First-principles data

Calculations on 2H-CuGaO2 (P63/mmc) with DFT-PBEsol yield a calculated band gap of 1.1 eV. As measured, CuGaO2 (phase not stated) has an optical gap of 3.6 eV (direct absorption edge, at F and L points).